{"compound": "a-Sn15As50Te35", "method": "r²SCAN+rVV10", "remark": "a learned potential made the glass; this method failed its lab check; its conductivities tend to be low", "Allen-Feldman thermal conductivity (100 K) [W/(m K)]": 0.145, "Allen-Feldman thermal conductivity (150 K) [W/(m K)]": 0.151, "Allen-Feldman thermal conductivity (200 K) [W/(m K)]": 0.153, "Allen-Feldman thermal conductivity (250 K) [W/(m K)]": 0.154, "Allen-Feldman thermal conductivity (400 K) [W/(m K)]": 0.156, "Allen-Feldman thermal conductivity (500 K) [W/(m K)]": 0.156}